Simulation summary

The reaction O-GaEt2* + NH3 → O-GaEt(NH2)* + C2H6 (co-reactant's ligand exchange; following O-H* + GaEt3 → O-GaEt2* + C2H6; the grafted Ga is bonded to one O and one OH of the surface) on α-cristobalite SiO2(101) with 4.9 Q3 silanols (single Si-OH) per nm² (lateral cell area of 1.63 nm²) was studied in ωB97M-V//r2SCAN+rVV10 (remark: r2SCAN+rVV10 missed its lab check on barriers), where its activation barrier relative to the adsorbed state equals 1.37 eV, its apparent activation energy (TS relative to the separated reactants) equals 0.42 eV and its barrier for the back reaction of the adsorbed products equals 1.04 eV.